Co2 In4 Sc5 in Pbam by r²SCAN -> elongation of the Wulff shape 1.04, Wulff shape flatness 1.02, Wulff area fraction of the main facet family 16 %, weighted surface energy γ̄ (Wulff shape) 1.34 J/m², formation energy at a particle size of 5 nm -0.280 eV atom⁻¹, ECS sphericity 0.96
Fe1 Ir2 U1 in P4/mmm, (111) slab by RPBE -> E_ad of H using RPBE -0.48 eV, E_ad of O using RPBE -0.95 eV, ΔE_H* − ΔE_O* (RPBE) 0.47 eV
cubic VFeSb, neutral vanadium monovacancy by r²SCAN with the RPA's correction -> RPA-corrected vanadium vacancy formation energy 2.11 eV
Ag2 S1 Se2 Sn1 in Cmc21 by the Wannier-Mott model (on r²SCAN's masses and permittivity) (remark: by the Wannier-Mott model) -> calculated exciton binding energy included in the optical gap 0.01 eV
Ba3 Pt1 in Cmmm, (130) slab by r²SCAN (remark: perhaps lowered by a distortion) -> specific surface energy 0.31 J/m²
Ag6 Si2 Y1 in P4/mmm by r²SCAN -> ΔH_f -0.20 eV atom⁻¹
Nd2Zn2Te in R-3m, (01-15) surface by r²SCAN (remark: on (01−15), next to Nd and Zn) -> ΔE‡_diss(H2*, r²SCAN) 0.20 eV, r2SCAN activation energy for H2 dissociation from the gas phase 0.072 eV, r²SCAN co-adsorption energy of adjacent H2 fragments -1.57 eV, r2SCAN transition-state energy for H2 dissociation 0.07 eV
Ag8 As8 Be1 O32 Sr7 in P1 by HSE -> volume 15.1 Å3/atom